Relaxed structures from a DFT study of the gas-phase protolysis Rh(CH2CHCH2)3 + CH3SH → Rh(CH2CHCH2)2(CH3S) + CH3CHCH2

They can include metastable forms and fragments. Learned potentials proposed many of the starting structures.

A free molecule (7 C, 13 H, 1 Rh and 1 S atoms, singlet), relaxed in ωB97X-D3(BJ):
22
pbc="F F F"
Rh 0.105 0.129 0.28
C -1.192 -0.444 1.807
H -2.173 -0.056 1.512
H -1.191 -1.486 2.143
C -0.216 0.445 2.356
H 0.583 0.068 3.001
C -0.127 1.719 1.775
H 0.745 2.346 1.983
H -1.026 2.241 1.439
C 1.413 -1.484 0.765
H 2.4 -1.109 0.473
H 1.372 -1.962 1.75
C 0.492 -1.904 -0.23
H -0.315 -2.6 0.02
C 0.435 -1.15 -1.42
H -0.383 -1.316 -2.123
H 1.359 -0.751 -1.854
C -0.466 1.413 -2.857
H 0.443 0.933 -3.246
H -0.649 2.323 -3.448
H -1.318 0.734 -2.999
S -0.289 1.912 -1.127

The products' complex (10 C, 19 H, 1 Rh and 1 S atoms, singlet), relaxed in ωB97X-D3(BJ):
31
pbc="F F F"
Rh -0.146 0.263 0.079
C 0.153 1.994 1.431
H 1.129 1.825 1.89
H -0.013 3.017 1.078
C -0.976 1.238 1.812
H -1.962 1.67 1.61
C -0.915 -0.152 2.085
H -1.866 -0.685 2.161
H -0.106 -0.579 2.679
C 2.662 -0.589 -1.398
H 2.132 -1.54 -1.544
H 3.734 -0.812 -1.263
C 2.17 0.127 -0.167
H 2.472 1.176 -0.068
C 1.76 -0.538 0.97
H 1.838 -0.06 1.947
H 1.672 -1.627 0.96
C -2.028 0.65 -0.881
H -2.851 1.067 -0.293
H -2.257 -0.26 -1.439
C -1.048 1.547 -1.387
H -1.063 2.597 -1.077
C 0.107 1.033 -1.998
H 0.057 0.111 -2.582
H 0.922 1.724 -2.232
C -1.723 -2.692 0.06
H -2.646 -2.089 0.043
H -1.939 -3.66 -0.417
H -1.444 -2.879 1.108
S -0.391 -1.897 -0.859
H 2.566 0.02 -2.308
